First-principles data

crystal & case & functional & remark & result \\
\hline
gaseous TeF6 & name: tellurium hexafluoride & B2GP-PLYP-D3(BJ)//ωB97X-D3(BJ) & - & adiabatic electron affinity 3.09 eV \\
gaseous TiCl2(NC4H8) & name: dichloro(pyrrolidino)titanium & ωB97M-V//ωB97X-D3(BJ) & not checked against measurements & adiabatic electron affinity 1.29 eV \\
gaseous WOBr & name: bromooxotungsten & r2SCAN-D4//ωB97X-D3(BJ) & not checked against measurements; a ground state's spin is unsure & adiabatic electron affinity 1.52 eV; anion VDE 1.63 eV \\
gaseous CHF2CF2OCHCF3 & - & ωB97M-V//ωB97X-D3(BJ) & not checked against measurements & adiabatic electron affinity 2.20 eV \\